Calculated properties

Task: estimate the GFN1-xTB (tight binding) result for ordered CuI$_{0.25}$Cl$_{0.75}$ in P$\bar{4}$3m (-3% biaxial strain parallel to (111), zero out-of-plane strain).
Answer: hole effective mass (harmonic mean over directions) 1.619 m₀, strain energy per atom 17.14 meV per atom and average in-plane stress (σ$_{xx}$ + σ$_{yy}$)/2 (tensile > 0) -4.219 GPa

Task: estimate the r²SCAN result for SbTaO$_4$ in I$\bar{4}$m2.
Answer: hole effective mass (harmonic mean over directions) 0.590 m₀

Q: What does GGA-PBEsol give for CdZnNbVO$_7$ in P1?
A: The hole effective mass (harmonic mean over directions) is 2.426 m₀.

Task: estimate the GGA-PBE result for Li$_{16}$Nb$_2$N$_8$O in R$\bar{3}$ (under biaxial strain of -0.8% in the (0001) plane) (remark: doubtful).
Answer: hole effective mass (harmonic mean over directions) 2.961 m₀

Task: estimate the GGA-PBE result for monoclinic GaAlO$_3$ (+3% [010] uniaxial strain, lateral dimensions fixed) (remark: doubtful).
Answer: hole effective mass (harmonic mean over directions) 5.573 m₀

Task: estimate the GGA-PBEsol result for SnZn$_3$O$_4$ in Cm.
Answer: hole effective mass (harmonic mean over directions) 1.627 m₀

Task: estimate the GGA-PBE result for Ba$_2$BiTaO$_6$ in Pmm2 (+1% uniaxial strain parallel to [001]).
Answer: hole effective mass (harmonic mean over directions) 1.135 m₀, strain energy per atom 0.187 meV per atom and uniaxial stress σ (positive in tension) 0.337 GPa

Q: What does AM05 give for tetragonal LiH$_2$N?
A: The hole effective mass (harmonic mean over directions) is 3.961 m₀.

Task: estimate the GGA-PBE result for silica in Pna2$_1$ (shear strain of +0.75% between the [100] and [010] directions) (remark: doubtful).
Answer: hole effective mass (harmonic mean over directions) 2.333 m₀

Q: What does PBE+D3(BJ) give for B$_4$SbP$_3$ in P$\bar{4}$3m?
A: The hole effective mass (harmonic mean over directions) is 0.284 m₀.

Task: estimate the vdW-DF-cx result for hafnium germanate in Cmmm.
Answer: hole effective mass (harmonic mean over directions) 1.697 m₀

Task: estimate the GGA-PBEsol result for InAlO$_3$ in R32 (+1.6% biaxial strain parallel to (11$\bar{2}$0), zero out-of-plane strain) (remark: doubtful).
Answer: hole effective mass (harmonic mean over directions) 1.742 m₀

Q: What does TPSS give for ScAlN2 in R-3m (+2% biaxial strain in the (11-20) plane)?
A: The hole effective mass (harmonic mean over directions) is 0.461 m₀.

Task: estimate the GGA-PBEsol result for Zn$_4$Se$_2$STe in Pm (under biaxial strain of +1.5% in the (010) plane).
Answer: hole effective mass (harmonic mean over directions) 0.219 m₀, strain energy per atom 3.331 meV per atom and average in-plane stress (σ$_{xx}$ + σ$_{yy}$)/2 (tensile > 0) 1.762 GPa

Q: What does WC give for orthorhombic lanthanum dititanate in Cmc2$_1$ (remark: doubtful)?
A: The hole effective mass (harmonic mean over directions) is 3.711 m₀.

Task: estimate the DFT-LDA result for Sc$_8$AlInN$_{10}$ in R$\bar{3}$m (remark: doubtful: the gap is so narrow that the bands may be inverted).
Answer: hole effective mass (harmonic mean over directions) 0.571 m₀